Q: What does rev-vdW-DF2 give for hexagonal Hf3Mn3GaSb2 (P-62m)?
A: The average DOS within approximately ±0.4 eV of the Fermi level is 0.726 states/eV per atom, the spin polarization near the Fermi level is -31.83 % and the largest local spin magnetic moment μ_spin is 2.868 μ_B.

Q: What does r2SCAN+SOC give for hexagonal Hf6Si2P (10-10) (P-62m) (18.6 Å slab)?
A: The vacuum work function is 4.0 eV.